DFT-PBEsol predicts that the barium lead strontium oxide Ba₂PbSrO₄ [#65] has a Hill shear modulus of 42.23 GPa, an E_Hill of 108.9 GPa, a maximum zone-centre vibrational frequency of the computational cell of 419.7 1/cm, a VRH Poisson's ratio of 0.289, a polycrystalline P-wave velocity of 4.523 km s⁻¹ and a vt (polycrystal) of 2.465 km s⁻¹.
PET-OMat-S (machine-learned potential) gives Ta₅WMo₆ intermetallic [#71] a Hill shear modulus of 72.74 GPa, an E_Hill of 197.5 GPa, a VRH Poisson's ratio of 0.358, a polycrystalline P-wave velocity of 4.879 km s⁻¹, a vt (polycrystal) of 2.296 km s⁻¹ and an elastic Debye temperature θD of 301.0 K.
bond-order (force field) gives the cadmium zinc telluride Cd₃Zn₂Te₅ [#8] a Hill shear modulus of 19.47 GPa, an E_Hill of 50.82 GPa, a VRH Poisson's ratio of 0.305, a polycrystalline P-wave velocity of 3.433 km s⁻¹, a vt (polycrystal) of 1.819 km s⁻¹ and an elastic Debye temperature θD of 192.3 K.
SevenNet-0 (machine-learned potential) predicts that Ga₃NAsSb [#44] has a Hill shear modulus of 15.46 GPa, an E_Hill of 42.24 GPa, a VRH Poisson's ratio of 0.366, a HV (empirical estimate) of 2.335 GPa, a polycrystalline P-wave velocity of 3.629 km s⁻¹ and a vt (polycrystal) of 1.670 km s⁻¹.
PET-OMat-S (machine-learned potential) predicts that ScHfSn intermetallic [#129] has a Hill shear modulus of 33.18 GPa, an E_Hill of 87.08 GPa, an elastic modulus C11 of 95.69 GPa, an elastic modulus C12 of 69.27 GPa, an elastic modulus C13 of 52.24 GPa and an elastic modulus C33 of 166.5 GPa.
MACE-MPA-0+D3(BJ) (machine-learned potential) predicts that the indium aluminum arsenide In₄AlAs₅ [#82] has a Hill shear modulus of 22.92 GPa, an E_Hill of 61.24 GPa, an elastic modulus C11 of 86.29 GPa, an elastic modulus C12 of 45.92 GPa, an elastic modulus C13 of 54.16 GPa and an elastic modulus C33 of 78.92 GPa.
PET-MAD-S 1.6 (machine-learned potential) predicts that ZnCd5Se3Te3 [Pm] has a Hill shear modulus of 15.47 GPa, an E_Hill of 41.41 GPa, a VRH Poisson's ratio of 0.339, a polycrystalline P-wave velocity of 3.366 km s⁻¹, a vt (polycrystal) of 1.663 km s⁻¹ and an elastic Debye temperature θD of 177.2 K.
PET-OMAD-S (machine-learned potential) predicts that Y₃Rh₂ZnAu₂ intermetallic [#40] has a Hill shear modulus of 36.09 GPa, an E_Hill of 96.86 GPa, a maximum zone-centre vibrational frequency of the computational cell of 206.1 1/cm, a ΔE_mix vs. P-62m Y₃Rh₂Au₃ and P-62m Y₃Rh₂Zn₃ of -15.33 meV per atom, a VRH Poisson's ratio of 0.342 and a polycrystalline P-wave velocity of 3.935 km s⁻¹.
DFT-PBEsol gives the hafnium zirconium palladium germanide Hf₃ZrPd₄Ge₄ [#6] a Hill shear modulus of 85.26 GPa, an E_Hill of 219.3 GPa, a maximum zone-centre vibrational frequency of the computational cell of 254.4 1/cm, a ΔE_mix vs. Pnma ZrPdGe and Pnma HfPdGe of -0.280 meV per atom, a VRH Poisson's ratio of 0.286 and a polycrystalline P-wave velocity of 5.031 km s⁻¹.
PET-OMat-S (machine-learned potential) predicts that Ag4AlIn3Se8 [C2] has a Hill shear modulus of 14.55 GPa, an E_Hill of 39.44 GPa, a maximum zone-centre vibrational frequency of the computational cell of 322.7 1/cm, a ΔE_mix vs. I-42d AgInSe₂ and I-42d AgAlSe₂ of 3.681 meV per atom, a VRH Poisson's ratio of 0.355 and a polycrystalline P-wave velocity of 3.494 km s⁻¹.
PET-OMat-S (machine-learned potential) predicts that Hf3Co2Au3 [P-62m] has a Hill shear modulus of 58.61 GPa, an E_Hill of 155.7 GPa, an elastic modulus C11 of 243.5 GPa, an elastic modulus C12 of 116.6 GPa, an elastic modulus C13 of 110.0 GPa and an elastic modulus C33 of 204.3 GPa.
DFT-PBEsol predicts that the rubidium cobalt hydride Rb₃CoH₆ [#225] has a Hill shear modulus of 15.72 GPa, an E_Hill of 39.16 GPa, an elastic modulus C11 of 51.71 GPa, an elastic modulus C12 of 12.57 GPa and an elastic modulus C44 of 13.57 GPa.
MACE-MPA-0 (machine-learned potential) gives Sc₃Ir₂Co intermetallic [#164] a Hill shear modulus of 68.83 GPa, an E_Hill of 179.2 GPa, an elastic modulus C11 of 243.0 GPa, an elastic modulus C12 of 106.6 GPa, an elastic modulus C13 of 103.7 GPa and an elastic modulus C33 of 244.4 GPa.
PET-OMat-S (machine-learned potential) predicts that Co₃Cu₄ intermetallic [#107] has a Hill shear modulus of 62.36 GPa, an E_Hill of 165.7 GPa, an elastic modulus C11 of 272.9 GPa, an elastic modulus C12 of 77.08 GPa, an elastic modulus C13 of 138.2 GPa and an elastic modulus C33 of 199.3 GPa.
MACE-MPA-0 (machine-learned potential) predicts that K₂Li₄SbAs [#25] has a Hill shear modulus of 12.62 GPa, an E_Hill of 31.61 GPa, a maximum zone-centre vibrational frequency of the computational cell of 411.9 1/cm, a ΔE_mix vs. Pmmn KLi₂As and Pmmn KLi₂Sb of 7.038 meV per atom, a VRH Poisson's ratio of 0.253 and a polycrystalline P-wave velocity of 3.950 km s⁻¹.
PET-OMat-S (machine-learned potential) gives the lanthanum manganese nitride La₃Mn₂N₅ [#71] (remark: not the ground state) a Hill shear modulus of 72.06 GPa, an E_Hill of 183.0 GPa, a VRH Poisson's ratio of 0.270, a polycrystalline P-wave velocity of 5.746 km s⁻¹, a vt (polycrystal) of 3.226 km s⁻¹ and an elastic Debye temperature θD of 440.2 K.